Computed values

The (100) surface of HfAg3 (P4/nmm) (9.6 Å film) was studied in HSE, where its vacuum work function equals 3.6 eV.
Within r²SCAN, the (11-20) surface of K2PbSnAs2 (P3m1) (4.2 Å film) is found to have an ionisation energy of 3.5 eV.
Within GGA-PBEsol, BiSb3Y4Zr4 (Amm2) is found to have a DOS within ~0.4 eV of EF of 0.889 states/eV per atom and an energy relative to the composition-weighted average of YZrSb and YZrBi in their I4/mmm forms of 1.231 meV per atom.
Within r2SCAN+rVV10, CaPb2Te3 (Immm) is found to have a volume per atom of 34 A^3/atom.